First-principles data

[transition-state theory on HSE06-D3(BJ)//r2SCAN+rVV10] β-Si3N4(0001) with 6.0 Cl and 6.0 NH per nm², etch step (*N)2(*NH)SiCl + HF(g) + HF(g) → (*N)2SiClF + *NH2 + HF(g) (HF breaking the Si-N back bond (to *NH), with a second HF as the proton's relay), 1.50 nm² cell (remark: r2SCAN+rVV10 missed its lab check on barriers; a higher saddle may lie on the way; the path runs on past a lower adduct; the products lie above the transition state; this method's largest rise lies between other states): log10 k (k in s⁻¹, reaction from the adsorbed state, 25 °C) = -18.2, log10 k (k in s⁻¹, reaction from the adsorbed state, 250 °C) = -5.4, log10 k (k in s⁻¹, reaction from the adsorbed state, 600 °C) = 1.4
[r2SCAN meta-GGA] amorphous 5:1:6 indium-gallium-zinc oxide, Zn atom (bonded to 4 O; 3.75 Å from the defect) at an O vacancy with one H 2.7 Å away (charge -1; as H on metal; the missing O was bonded to 1 In, 1 Ga and 1 Zn; the metals nearest to the vacant site are Ga at 1.6 Å, Zn at 1.7 Å, In at 2.3 Å, Zn at 3.2 Å and Zn at 3.7 Å) (remark: such values missed their lab check; a learned potential made the glass; it may ionize in a larger cell; metals trap two of the electrons, and in HSE06 such forms are almost never as stable as charge +1): C_Q(⁶⁷Zn) = 15.7 MHz, asymmetry ηQ of the quadrupole coupling tensor = 0.29
[r2SCAN+rVV10] Si(111), with one Cl on each top Si atom, surface Si atom (bonded to 3 Si, and to F of the adsorbate; 5.4 Å below the adsorbate-free surface's top heavy atom) beside reacted F2 (split into 2 × F (on Si)), coverage 0.87 per nm² (remark: other products may be lower): shortest Si–Si bond length = 2.33 Å, maximum Si–Si bond length = 2.34 Å, Si(surface)-F(adsorbate) bond distance = 1.64 Å
[r2SCAN meta-GGA] m-hafnium oxide, complex of N at an interstitial site and Nb on the Hf site, charge state 0, at the O site coordinated by 3 Hf at 2.04–2.14 Å (remark: such values missed their lab check): initial-state O 1s core-level binding energy shift relative to the pristine crystal for an atom 3.2 Å from the defect center = -0.37 eV, initial-state O 1s core-level binding energy shift relative to the pristine crystal for an atom 3.3 Å from the defect center = 0.00 eV, initial-state O 1s core-level binding-energy shift relative to the perfect crystal (single atom 3.4 Å from the defect center, lower value of the 2 inequivalent sites at that distance) = -0.01 eV, initial-state O 1s core-level shift (CLS, binding-energy scale) from pristine bulk for one atom in the shell 3.4 Å from the defect center, higher in value of the shell's 2 site classes = 0.14 eV, initial-state O 1s core-level binding energy shift relative to the pristine crystal for an atom 3.7 Å from the defect center = 0.06 eV, initial-state O 1s core-level binding energy shift relative to the pristine crystal for an atom 4.8 Å from the defect center = 0.14 eV
[LC-ωPBE-D3(BJ)/SMD//B3LYP-D4 with no outer waters] aqueous conversion of [La(C2O4)2(H2O)4]⁻ (dodecahedral, singlet, ligand bound by 4 carboxyl O) to [La(C2O4)2(H2O)5]⁻ (square antiprismatic, singlet, ligand bound by 3 carboxyl O), balanced by liquid water; ligand, in any protonation state: oxalate (remark: not checked against measurements): change in standard Gibbs free energy at 25 °C = 21.8 kJ mol⁻¹
[r2SCAN meta-GGA] amorphous 1:2:1 indium-gallium-zinc oxide, O atom (bonded to 3 Ga; 2.77 Å from the defect) at an O vacancy (charge 0; the missing O was bonded to 2 Ga and 1 Zn; nearest metals Ga at 1.6 Å, Ga at 1.9 Å, Zn at 2.6 Å, Ga at 3.0 Å and Ga at 3.1 Å) (remark: such values missed their lab check; a learned potential made the glass): ¹⁷O quadrupole coupling constant (C_Q) = 6.16 MHz, asymmetry ηQ of the quadrupole coupling tensor = 0.21
[B3LYP-D4/C-PCM with no outer waters] [As(C₂O₄)(OH)₂]⁻ in aqueous solution, seesaw, singlet, ligand bound by 2 carboxyl O; ligand, in any protonation state: oxalate: min. As–O bond length (ligand carboxyl O) = 1.939 Å, maximum As–O(carboxyl) bond distance = 2.452 Å, minimum arsenic–oxygen bond length to an OH ligand = 1.800 Å, greatest arsenic–oxygen distance to coordinated OH⁻ = 1.836 Å
[r2SCAN with semicore states] glassy Ga₂O₃, O atom (bonded to 2 Ga at 1.76 to 1.83 Å), defect-free, melt-quenched sample 5 (remark: such values missed their lab check; a learned potential made the glass): ¹⁷O quadrupole coupling constant (C_Q) = 5.78 MHz
[r2SCAN+rVV10] Ru(101̄0) with 1.1×10¹⁴ Cl/cm² on its terrace, etch step *RuO2 + *Cl → RuO2Cl(g) (the Ru is an adatom, and takes Cl from the terrace), 0.92 nm^2 surface supercell (remark: its electronic state is in doubt; r2SCAN+rVV10's magnetism here may be an artefact): qTS(Cl) of the reacting atom (Bader) = -0.50 e
[LAK on r2SCAN geometries] amorphous InZnO_x (In/Zn = 5/1), O atom (bonded to 2 In and 1 Zn; 2.89 Å from the defect) at interstitial H (charge -1; as a hydroxyl; nearest metals In at 2.6 Å, In at 2.6 Å, In at 2.7 Å, Zn at 2.9 Å and In at 2.9 Å) (remark: such values missed their lab check; a learned potential made the glass; it may ionize in a larger cell; metals trap two of the electrons, and in HSE06 such forms are almost never as stable as charge +1; includes a lasting rearrangement of the glass; the sign means little, as η is near 1): ¹⁷O quadrupole coupling constant (C_Q) = -3.48 MHz
[r2SCAN meta-GGA] MoN (Pnma), interstitial O, O takes a site of N and pushes that atom out, under 1 bar of O2, if no compound forms (remark: not checked against measurements; the defect's cell may have distorted, which slightly raises its energy; the lowest interstitial has a host atom off its site, which may take a high barrier to reach; in the undisturbed crystal it would dissolve less, bind to vacancies much more strongly and perhaps move faster): log₁₀ solubility of O (O/host atomic ratio) at 100 °C = -16.0, log₁₀ solubility of O (O/host atomic ratio) at 400 °C = -10.8, log₁₀ solubility of O (O/host atomic ratio) at 800 °C = -8.4
[HSE06 hybrid DFT] ordered Hf₀.₅Zr₀.₅O₂ (Pc, monoclinic), complex of F on the O site and Al on the Zr site, polar orthorhombic phase, Hf and Zr in alternate (001) planes, charge -1, spin 1/2, on the O site with 1 Hf and 2 Zr at a mean 2.11 Å, about C1 symmetry, nucleus: Zr with 7 O at 2.06 to 2.29 Å, 3.49 Å from the atom with the most spin (remark: hardly checked against measurements for such a metal; the orbital term is left out, and may be large; the isotropic part lacks core polarization): b(⁹¹Zr) (axial hf coupling, A∥ = a + 2b) = -1.75 MHz
[r2SCAN+rVV10] CHF₃ on a Ge(100)-(2×1) slab whose dimers each hold one OH and one H, with all OH on the same side of the row, molecular adsorption, coverage 0.78 nm⁻²: surface distortion energy = 0.03 eV, adsorbate preparation energy = 0.01 eV, adsorbate-slab interaction energy, excluding deformation energies = -0.43 eV, non-local van der Waals contribution to the adsorption energy = -0.18 eV, adsorption-induced change in zero-point energy = 0.02 eV, highest adsorbate harmonic frequency = 3163 cm-1
[BEEF-vdW on rev-vdW-DF2 geometries] 4H-SiC(0001), with one OH on each top Si atom, ordered monolayer of the silanetriol C12H12O3Si (O-H* + R-Si(OH)3 → O-Si(OH)2R* + H2O, R = biphenyl-4-yl) (remark: this kind of calculation missed its lab check; on the hexagonally stacked one of this polytype's two terraces; the silanes aren't cross-linked; at one density or more, a packing that reacted further is lower, so the layer may not last): grafting density σ with minimum energy per molecule (σ = 3.49, 4.07 or 4.88) = 3.49 molecules/nm²
[RPBE ΔSCF on r2SCAN+rVV10 geometries] bare W(110), C atom (bonded to 3 H and C, and to W of the surface; one of 2 alike) of intact adsorbed acetylacetone (enol), coverage 0.88 per nm² (remark: not checked against measurements): core-level C 1s binding-energy shift (relative to C bonded to 3 H and C in gaseous Hacac, a mean over 2 such atoms, after adding the adsorbate-free surface's work function) = -1.31 eV
[r2SCAN+rVV10] clean GaAs(110) slab, band of the Ga-O stretch of O bonded to Ga and Mo (mixed with the skeletal bend at Mo bonded to As, Cl and two O; skeletal bend at Ga bonded to three As and O; one mode per cell) at the reacting site after the step MoO2Cl2 → MoO2Cl* + Cl*, supercell cross-section 1.4 nm² (remark: the product may have lower forms): average bond length for the stretching mode = 2.164 Å, Cartesian spring constant between the bonded atoms along the internuclear axis = 0.0 eV/Å², weight of the assigned motion in the band = 49 %
[ωB97M-V/C-PCM//B3LYP-D4] aqueous conversion of H₂O₂ + Si(OH)₃(Si(SiH₃)₃) into H₂O + Si(OH)₃(OSi(SiH₃)₃), undissociated solutes at 1 mol L⁻¹ in pure water, no explicit solvent molecules (remark: checked against only a few measurements): ΔG of reaction (25 °C) = -509.4 kJ mol⁻¹
[harmonic transition-state theory on r2SCAN+rVV10//rev-vdW-DF2] the reaction Al(Me-amd)Cl* → Al(Me-amd)* + Cl* on Al/Ru-terminated RuAl(110), Me-amd: N,N'-dimethylacetamidinate (remark: the same calculation in rev-vdW-DF2 missed its lab check on barriers; the slab's lower magnetic state isn't used): log10 kf(200 °C) in s⁻¹ = 11.6, log10 kf(300 °C) in s⁻¹ = 11.9, log10 kf(400 °C) in s⁻¹ = 12.2, log10 kb (s⁻¹ per site, unit coverages) at 300 °C = 12.2
[ωB97X-D3(BJ)] gaseous S(NHMe)(NEtMe), name: (ethylmethylamido)(methylamido)sulfur: zero-point energy EZP = 4.568 eV
[DFT (PBEsol)] gallium and phosphorus co-doped tetragonal-phase Hf₀.₅Zr₀.₅O₂ (P42/nmc), at 9.38% and 9.38% of cation sites, respectively, zero stress, one Hf₁₃Zr₁₃Ga₃P₃O₆₄ special quasirandom structure (SQS) (remark: not checked against measurements; the tetragonal cell is distorted, and is tetragonal only on average): shortest lattice parameter of the pseudocubic cell = 5.041 Å, middle pseudocubic lattice parameter = 5.047 Å, longest pseudocubic lattice parameter = 5.171 Å
[r2SCAN meta-GGA] diamond-structure Ge (Fd-3m) in which Be replaces 0.781% of the atoms (N_Be = 3.4×10²⁰ cm⁻³), periodic arrangement of neutral dopant atoms, undoped bulk r2SCAN cell dimensions, without spin-orbit coupling, E_CBM evaluated at L (remark: not checked against measurements): E_VBM − EF = 0.314 eV, EC − EF = 0.726 eV
[r2SCAN molecular dynamics] clean TiN(100) surface after addition of 8.4 O/nm², recoil ejection of O from the surface, outermost O atom with 2 O-Ti bonds to the surface, 11.04 eV recoil along the outward surface normal, 0.71 nm² cell, 0 K, single trajectory: surface-normal KE of O (t = 4.76 fs) = 9.72 eV, surface-normal KE of O (t = 10.06 fs) = 7.00 eV, surface-normal KE of O (t = 15.3 fs) = 4.97 eV, surface-normal KE of O (t = 22.61 fs) = 3.63 eV, surface-normal KE of O (t = 31.05 fs) = 2.63 eV, surface-normal KE of O (t = 40.64 fs) = 2.01 eV
[HSE06 hybrid DFT] silicon vacancy close to the Si(001)/Si₂N₂O interface, 0.9 Å into the Si from interface 2, at a site bonded to 1 N + 1 O + 2 Si (remark: one site in one model; includes a wider rearrangement of the stack; the carrier is trapped on other atoms nearby; a broken-symmetry spin state; this method missed its lab check): effective correlation energy U (negative for negative-U behavior), charge state -1 = 0.57 eV
[LC-ωPBE-D3(BJ)/SMD//B3LYP-D4] the aqueous cleavage of the Si-O bond of SiF3-OTi(OH)3 (a cluster model of a silicate of Ti) by water (helped by H3PO4), 3 further explicit waters, etchant at 1 mol/L, associative path (remark: this method missed its lab check; includes the metal's uptake of water; the metal may hold too few waters; forms with a further bridge, which can be much lower, were left out): ΔGRC relative to isolated reactants (T = 25 °C) = -10.7 kJ mol⁻¹, relative Gibbs energy of TS1 (Si-O formation, 25 °C, separated reactants taken as zero) = 17.7 kJ mol⁻¹, G(first intermediate, adduct) − G(separated reactants) at 25 °C = 2.6 kJ mol⁻¹, ΔG of TS2 vs. separated reactants (H transfer, 25 °C) = 2.0 kJ mol⁻¹, Gibbs free energy of the second intermediate (adduct) relative to the separated reactants at 25 °C = -10.7 kJ mol⁻¹, TS3 free energy referenced to the free reactants (Si-O bond making, 25 °C) = 20.3 kJ mol⁻¹
[HSE06 hybrid DFT] α-alumina, Pt at an interstitial site, charge +1, spin 1/2, about C1 symmetry, nucleus: Al with 6 O at 1.84 to 2.01 Å, 4.0 Å from the atom with the most spin: aluminum-27 nuclear quadrupole coupling eQV_zz/h = 2.39 MHz, asymmetry of the EFG tensor = 0.58, spin-up minus spin-down electron count in the atom's Voronoi cell = 0.006 electrons, net s-electron spin within the atom's projector augmented-wave sphere = 0.001 electrons, site-projected net spin of p character (PAW sphere) = 0.002 electrons, d contribution to the site's PAW-sphere spin magnetisation = 0.001 electrons
[LAK with a full core hole on r2SCAN geometries] amorphous 3:1:2 indium-gallium-zinc oxide, O atom (neighbours Zn at 1.99 Å (which has 4 O), In at 2.14 Å (6 O), In at 2.23 Å (6 O), In at 2.25 Å (5 O)), defect-free, melt-quenched sample 5, broadened by 1 eV, energy scale aligned to the experimental peak of ZnO (remark: not checked against measurements; a learned potential made the glass): O K-edge absorption cross section at the 1st of 3 peaks = 1.07 Mb, peak absorption cross section at the oxygen K edge (2nd peak out of 3) = 0.95 Mb, oxygen K-edge X-ray absorption cross section at peak 3 of 3 = 0.41 Mb
[r2SCAN with HSE06 band edges + a hydrogenic model with r2SCAN's band mass] ordered In₀.₂₅Al₀.₇₅As (P4̄3m, cubic), Mg on the In site, ordered alloy, under the most favorable growth conditions for the defect, Δμ_Mg = -1.28 eV and Δμ_In = -0.72 eV relative to the elemental phases (remark: not checked against measurements): charge-state 0 formation energy (EF at the VB maximum) = 1.23 eV
[harmonic transition-state theory on r2SCAN+rVV10//rev-vdW-DF2] the reaction SiH4* + F* → SiH3* + HF* on Rh(111) precovered with 11.9 F per nm², 1.01 nm² cell (remark: the same calculation in rev-vdW-DF2 missed its lab check on clean surfaces' barriers; it may split as it lands; a lower path, on which other bonds change too, may exist; the slab's lower magnetic state isn't used): log10 of the forward rate coefficient in s⁻¹ per surface site at 200 °C, for unit coverages of the reactants = 4.9, log10 of the forward rate coefficient in s⁻¹ per surface site at 300 °C, for unit coverages of the reactants = 6.1, log10 of the forward rate coefficient in s⁻¹ per surface site at 400 °C, for unit coverages of the reactants = 7.0
[G0W0@ωB97X-D3(BJ)//ωB97X-D3(BJ)] gaseous Zn(O2CH)2, name: bis(formato)zinc (remark: not checked against measurements): binding energy of the occupied level numbered 2 from the HOMO, degenerate sets counted once = 12.0 eV, binding energy of the occupied level numbered 3 from the HOMO, degenerate sets counted once = 12.4 eV, binding energy of the occupied level numbered 4 from the HOMO, degenerate sets counted once = 13.6 eV, binding energy of the occupied level numbered 5 from the HOMO, degenerate sets counted once = 15.6 eV, binding energy of the occupied level numbered 6 from the HOMO, degenerate sets counted once = 16.3 eV, binding energy of the occupied level numbered 7 from the HOMO, degenerate sets counted once = 16.7 eV
[r2SCAN meta-GGA] amorphous 1:1:2 indium-gallium-zinc oxide, Ga atom (neighbours O at 1.86, 1.86, 1.86 and 1.97 Å; nearest metal Ga at 2.83 Å; 3.33 Å from the defect) at an O vacancy (charge +2; the missing O was bonded to 1 Ga and 3 Zn; nearest metals Zn at 1.7 Å, Zn at 2.4 Å, Ga at 2.4 Å, Zn at 3.0 Å and Ga at 3.3 Å) (remark: not checked against measurements; a learned potential made the glass; includes a lasting rearrangement of the glass; without the cell's charged background, about 0.2 eV higher per unit of positive charge; with the core hole its sign may differ): initial-state ΔBE(Ga 1s) vs. the Ga mean in the defect-free film = 0.54 eV, ΔEB(Ga 1s, initial state) with respect to the same site in the defect-free cell = 0.59 eV
[r2SCAN meta-GGA] amorphous InGaO_x (In/Ga = 1/2), O atom (bonded to 1 In and 2 Ga; 2.99 Å from the defect) at an O vacancy (charge 0; the missing O was bonded to 3 In and 1 Ga; nearest metals Ga at 1.8 Å, In at 2.0 Å, In at 2.0 Å, In at 2.8 Å and In at 3.6 Å) (remark: such values missed their lab check; a learned potential made the glass): ¹⁷O quadrupole coupling constant (C_Q) = 3.99 MHz, asymmetry ηQ of the quadrupole coupling tensor = 0.65
[r2SCAN+rVV10] hydroxylated α-cristobalite SiO₂(101) (single silanols, 4.9 OH/nm²), band of the O-H stretch of OH bonded to Ge (one mode per cell) at the reacting site after the step Ge-O-H* + HfCl4 → Ge-O-HfCl3* + HCl (earlier: GeCl4 binds at O-H and loses Cl as HCl, then H2O replaces the grafted group's Cl with OH, releasing HCl (three times)), supercell cross-section 1.6 nm² (remark: such values missed their lab check in r2SCAN+rVV10; the product may have lower forms): band position (harmonic approximation) = 3757 cm-1, Morse-corrected vibrational frequency = 3570 cm-1, ν̃_harm with H replaced by ²H = 2736 cm-1